First-principles data

We ran r2SCAN+rVV10 on Na₃PuSb₂Se₆ (C2/m) and found that its electron effective mass at 10° from the c axis is 28 m_0 and its effective electron mass in the b direction is 37 m_0. We ran r2SCAN+rVV10 on Ba4AsI5 (C2/m) and found that its valence-band separation E_v1 − E_v2 is 0.03 eV. When PbInS₂Cl (P2₁/m) is calculated with r2SCAN+rVV10, the cell volume per atom is 26.8 Å³/atom. We ran DFT-r2SCAN on Sr₃YAl₈ (R3m) and found that its Re(ε) at 633 nm is -3.4 and its imaginary part of the relative permittivity at 633 nm is 19. When Nb₃WS₈ (R3m) is calculated with DFT-HSE06, the theoretical energy gap is 0.00 eV. When CaTa6Sn6 (P6/mmm) is calculated with DFT-r2SCAN, the nearest-neighbour Ta–Ta distance is 2.88 Å, the minimum Ta–Sn interatomic distance is 2.93 Å and the minimum Ca–Sn interatomic distance is 3.03 Å. We ran DFT-r2SCAN on Ba₂Pt₄ZnGa₃ (P-4m2) and found that its density of states at the Fermi level is 0.44 per eV per atom. When YAg₅Ga₇ (Imm2) is calculated with DFT-r2SCAN, the spectral width of the indefinite-permittivity range is 0.00 eV and the mean ε2 over 800–2500 nm (interband only, no Drude term) is 64. When Nd2NiMnO6 (P21/c) is calculated with r2SCAN+U, the Ni local moment (4f moments not included) is 1.65 μ_B and the Mn local moment (4f moments not included) is 2.73 μ_B. We ran DFT-r2SCAN on Cs₃LiCd₂F₉ (P-3m1) and found that its net magnetic moment μ is 0.07 μB per atom. We ran r2SCAN+rVV10 on Tl₅Sn₃Br₁₂ (P-62m) and found that its average Tl Bader charge is 0.69 e, its average Sn Bader charge is 1.26 e and its average Br Bader charge is -0.60 e. When SrPuRuO₆ (P-31c) is calculated with r2SCAN+U, the zz component of the Sr electric-field-gradient tensor in its principal axis system is -3.16 ×10²¹ V/m², the EFG asymmetry parameter η at the Sr site is 0.09, the Sr quadrupolar coupling magnitude is 23.3 MHz, the highest pure quadrupole resonance frequency of strontium is 3.88 MHz, the zz component of the Ru electric-field-gradient tensor in its principal axis system is 0.94 ×10²¹ V/m² and the EFG asymmetry parameter η at the Ru site is 0.39. When Ba₂Pd₂Si (Fdd2) is calculated with DFT-HSE06, the theoretical energy gap is 0.00 eV. When YSn (Cmcm) is calculated with DFT-r2SCAN, the theoretical electronic band gap E_g with SOC included is 0.00 eV. We ran r2SCAN+U on fresnoite-type Rb₂V₃O₈ and found that its net magnetic moment μ is 0.08 μB per atom. When Ho₂Ru₂O₇ pyrochlore is calculated with DFT-r2SCAN, the rigidity modulus is 99.0 GPa, the elastic modulus is 257 GPa, the Poisson's coefficient ν is 0.30, the ρ_calc is 8.28 g cm⁻³, the modulus of hydrostatic compression is 215 GPa and the universal elastic anisotropy index is 0.00.